Calculated properties

Ce2Te4O11 in C2/c by r2SCAN+U shifted to the HSE06 gap => direct absorption onset at α = 1 μm⁻¹ 3.15 eV, calculated absorption onset relative to the band gap 0.12 eV, direct absorption onset at α = 10 μm⁻¹ 5.63 eV, direct optical absorption coefficient α at λ = 589 nm 0.00 per μm, theoretical maximum power conversion efficiency of a 0.5 μm thick solar cell from direct absorption 2.3 %
monoclinic NiZr<sub>4</sub>(PO<sub>4</sub>)<sub>6</sub> in Pc by r2SCAN+U shifted to the HSE06 gap => direct absorption onset at α = 1 μm⁻¹ 5.18 eV, calculated absorption onset relative to the band gap 0.48 eV, direct absorption onset at α = 10 μm⁻¹ 6.69 eV, direct optical absorption coefficient α at λ = 589 nm 0.00 per μm, theoretical maximum power conversion efficiency of a 0.5 μm thick solar cell from direct absorption 0.0 %
monoclinic Cs<sub>4</sub>AuI<sub>2</sub>Cl in P2/m by r2SCAN+rVV10 shifted to the HSE06 gap => direct absorption onset at α = 1 μm⁻¹ 4.01 eV, calculated absorption onset relative to the band gap 0.07 eV, direct absorption onset at α = 10 μm⁻¹ 4.15 eV, direct optical absorption coefficient α at λ = 589 nm 0.00 per μm, theoretical maximum power conversion efficiency of a 0.5 μm thick solar cell from direct absorption 0.0 %
monoclinic C<sub>16</sub>H<sub>15</sub>FN<sub>2</sub>Pd in C2/c by r2SCAN+rVV10 shifted to the HSE06 gap => direct absorption onset at α = 1 μm⁻¹ 3.94 eV, calculated absorption onset relative to the band gap 0.13 eV, direct absorption onset at α = 10 μm⁻¹ 4.69 eV, direct optical absorption coefficient α at λ = 589 nm 0.00 per μm, theoretical maximum power conversion efficiency of a 0.5 μm thick solar cell from direct absorption 0.1 %
monoclinic C<sub>4</sub>H<sub>16</sub>CoN<sub>11</sub>O<sub>3</sub> in C2/c by r2SCAN+rVV10 shifted to the HSE06 gap => direct absorption onset at α = 1 μm⁻¹ 3.83 eV, calculated absorption onset relative to the band gap 0.07 eV, direct absorption onset at α = 10 μm⁻¹ 4.24 eV, direct optical absorption coefficient α at λ = 589 nm 0.00 per μm, theoretical maximum power conversion efficiency of a 0.5 μm thick solar cell from direct absorption 0.2 %
monoclinic K<sub>6</sub>Ti<sub>2</sub>O<sub>7</sub> in P2<sub>1</sub>/c by r2SCAN shifted to the HSE06 gap => direct absorption onset at α = 1 μm⁻¹ 5.73 eV, calculated absorption onset relative to the band gap 0.70 eV, direct absorption onset at α = 10 μm⁻¹ 6.07 eV, direct optical absorption coefficient α at λ = 589 nm 0.00 per μm, theoretical maximum power conversion efficiency of a 0.5 μm thick solar cell from direct absorption 0.0 %
monoclinic Li<sub>2</sub>SeO<sub>4</sub>·H<sub>2</sub>O in P2<sub>1</sub> by r2SCAN shifted to the HSE06 gap => direct absorption onset at α = 1 μm⁻¹ 7.00 eV, calculated absorption onset relative to the band gap 0.60 eV, direct absorption onset at α = 10 μm⁻¹ 7.37 eV, direct optical absorption coefficient α at λ = 589 nm 0.00 per μm, theoretical maximum power conversion efficiency of a 0.5 μm thick solar cell from direct absorption 0.0 %
monoclinic InSCl in P2<sub>1</sub>/c by r2SCAN+rVV10 shifted to the HSE06 gap => direct absorption onset at α = 1 μm⁻¹ 3.57 eV, calculated absorption onset relative to the band gap 0.14 eV, direct absorption onset at α = 10 μm⁻¹ 4.36 eV, direct optical absorption coefficient α at λ = 589 nm 0.00 per μm, theoretical maximum power conversion efficiency of a 0.5 μm thick solar cell from direct absorption 1.0 %
RbK2PrV2O8 in P-3m1 by r2SCAN shifted to the HSE06 gap (remark: 4f levels left out) => direct absorption onset at α = 1 μm⁻¹ 5.06 eV, calculated absorption onset relative to the band gap 0.07 eV, direct absorption onset at α = 10 μm⁻¹ 5.35 eV, direct optical absorption coefficient α at λ = 589 nm 0.00 per μm, theoretical maximum power conversion efficiency of a 0.5 μm thick solar cell from direct absorption 0.0 %
triclinic Ca<sub>10</sub>InNb<sub>5</sub>O<sub>24</sub> in P1 by r2SCAN shifted to the HSE06 gap => direct absorption onset at α = 1 μm⁻¹ 4.87 eV, calculated absorption onset relative to the band gap 0.36 eV, direct absorption onset at α = 10 μm⁻¹ 5.29 eV, direct optical absorption coefficient α at λ = 589 nm 0.00 per μm, theoretical maximum power conversion efficiency of a 0.5 μm thick solar cell from direct absorption 0.0 %
trigonal AcAlV<sub>2</sub>O<sub>8</sub> in P-3m1 by r2SCAN shifted to the HSE06 gap => direct absorption onset at α = 1 μm⁻¹ 5.04 eV, calculated absorption onset relative to the band gap 0.22 eV, direct absorption onset at α = 10 μm⁻¹ 5.24 eV, direct optical absorption coefficient α at λ = 589 nm 0.00 per μm, theoretical maximum power conversion efficiency of a 0.5 μm thick solar cell from direct absorption 0.0 %
monoclinic InBrF in C2/m by r2SCAN+rVV10 shifted to the HSE06 gap => direct absorption onset at α = 1 μm⁻¹ 3.45 eV, calculated absorption onset relative to the band gap 0.20 eV, direct absorption onset at α = 10 μm⁻¹ 3.74 eV, direct optical absorption coefficient α at λ = 589 nm 0.00 per μm, theoretical maximum power conversion efficiency of a 0.5 μm thick solar cell from direct absorption 1.4 %
triclinic NbAsO<sub>4</sub> in P-1 by r2SCAN+rVV10 shifted to the HSE06 gap => direct absorption onset at α = 1 μm⁻¹ 4.09 eV, calculated absorption onset relative to the band gap 0.28 eV, direct absorption onset at α = 10 μm⁻¹ 4.44 eV, direct optical absorption coefficient α at λ = 589 nm 0.00 per μm, theoretical maximum power conversion efficiency of a 0.5 μm thick solar cell from direct absorption 0.0 %
monoclinic K(NH<sub>3</sub>)<sub>2</sub>I in C2/c by r2SCAN+rVV10 shifted to the HSE06 gap => direct absorption onset at α = 1 μm⁻¹ 4.88 eV, calculated absorption onset relative to the band gap 0.07 eV, direct absorption onset at α = 10 μm⁻¹ 5.62 eV, direct optical absorption coefficient α at λ = 589 nm 0.00 per μm, theoretical maximum power conversion efficiency of a 0.5 μm thick solar cell from direct absorption 0.0 %
orthorhombic BaO<sub>2</sub> in Pnma by r2SCAN shifted to the HSE06 gap => direct absorption onset at α = 1 μm⁻¹ 5.54 eV, calculated absorption onset relative to the band gap 0.42 eV, direct absorption onset at α = 10 μm⁻¹ 5.70 eV, direct optical absorption coefficient α at λ = 589 nm 0.00 per μm, theoretical maximum power conversion efficiency of a 0.5 μm thick solar cell from direct absorption 0.0 %
rhombohedral LuAg<sub>3</sub>Cl<sub>6</sub> in R-3 by r2SCAN+rVV10 shifted to the HSE06 gap => direct absorption onset at α = 1 μm⁻¹ 4.79 eV, calculated absorption onset relative to the band gap 0.44 eV, direct absorption onset at α = 10 μm⁻¹ 5.46 eV, direct optical absorption coefficient α at λ = 589 nm 0.00 per μm, theoretical maximum power conversion efficiency of a 0.5 μm thick solar cell from direct absorption 0.0 %
Rb3I2Cl in P-3m1 by r2SCAN+rVV10 shifted to the HSE06 gap => direct absorption onset at α = 1 μm⁻¹ 4.94 eV, calculated absorption onset relative to the band gap 0.04 eV, direct absorption onset at α = 10 μm⁻¹ 5.94 eV, direct optical absorption coefficient α at λ = 589 nm 0.00 per μm, theoretical maximum power conversion efficiency of a 0.5 μm thick solar cell from direct absorption 0.0 %
tetragonal CuGaAlO<sub>4</sub> in P4<sub>1</sub>22 by r2SCAN shifted to the HSE06 gap => direct absorption onset at α = 1 μm⁻¹ 3.84 eV, calculated absorption onset relative to the band gap 0.02 eV, direct absorption onset at α = 10 μm⁻¹ 4.66 eV, direct optical absorption coefficient α at λ = 589 nm 0.00 per μm, theoretical maximum power conversion efficiency of a 0.5 μm thick solar cell from direct absorption 0.1 %
rhombohedral RbRa<sub>2</sub>AtO<sub>6</sub> in R-3 by r2SCAN shifted to the HSE06 gap => direct absorption onset at α = 1 μm⁻¹ 3.49 eV, calculated absorption onset relative to the band gap 0.54 eV, direct absorption onset at α = 10 μm⁻¹ 4.19 eV, direct optical absorption coefficient α at λ = 589 nm 0.00 per μm, theoretical maximum power conversion efficiency of a 0.5 μm thick solar cell from direct absorption 1.2 %
rhombohedral Rb<sub>2</sub>AgSc<sub>3</sub>F<sub>12</sub> in R-3m by r2SCAN shifted to the HSE06 gap => direct absorption onset at α = 1 μm⁻¹ 6.25 eV, calculated absorption onset relative to the band gap 0.72 eV, direct absorption onset at α = 10 μm⁻¹ 8.49 eV, direct optical absorption coefficient α at λ = 589 nm 0.00 per μm, theoretical maximum power conversion efficiency of a 0.5 μm thick solar cell from direct absorption 0.0 %
monoclinic Rb<sub>2</sub>CeYSe<sub>4</sub> in P2/m by r2SCAN+rVV10 shifted to the HSE06 gap => direct absorption onset at α = 1 μm⁻¹ 3.01 eV, calculated absorption onset relative to the band gap 0.15 eV, direct absorption onset at α = 10 μm⁻¹ 4.89 eV, direct optical absorption coefficient α at λ = 589 nm 0.00 per μm, theoretical maximum power conversion efficiency of a 0.5 μm thick solar cell from direct absorption 2.8 %
tetragonal RbKGa<sub>2</sub>F<sub>8</sub> in I-4 by r2SCAN shifted to the HSE06 gap => direct absorption onset at α = 1 μm⁻¹ 8.22 eV, calculated absorption onset relative to the band gap 0.01 eV, direct absorption onset at α = 10 μm⁻¹ 8.59 eV, direct optical absorption coefficient α at λ = 589 nm 0.00 per μm, theoretical maximum power conversion efficiency of a 0.5 μm thick solar cell from direct absorption 0.0 %
monoclinic Ag<sub>2</sub>ZrF<sub>6</sub> in P2<sub>1</sub>/c by r2SCAN shifted to the HSE06 gap => direct absorption onset at α = 1 μm⁻¹ 5.29 eV, calculated absorption onset relative to the band gap 0.80 eV, direct absorption onset at α = 10 μm⁻¹ 6.54 eV, direct optical absorption coefficient α at λ = 589 nm 0.00 per μm, theoretical maximum power conversion efficiency of a 0.5 μm thick solar cell from direct absorption 0.0 %
trigonal MgMnF<sub>6</sub> in P-31c by r2SCAN+U shifted to the HSE06 gap => direct absorption onset at α = 1 μm⁻¹ 5.44 eV, calculated absorption onset relative to the band gap 0.08 eV, direct absorption onset at α = 10 μm⁻¹ 6.04 eV, direct optical absorption coefficient α at λ = 589 nm 0.00 per μm, theoretical maximum power conversion efficiency of a 0.5 μm thick solar cell from direct absorption 0.0 %